When Ca on Al's site next to La on Al's site in alpha-Al2O3 (R-3c) (charge 0, spin 1/2, about C1 symmetry) is calculated with r2SCAN on HSE06 geometries, the integrated spin density summed over all Al sites is -0.01 electrons, the integrated spin density summed over all Ca sites is 0.00 electrons, the integrated spin density summed over all La sites is 0.04 electrons and the integrated spin density summed over all O sites is 0.98 electrons.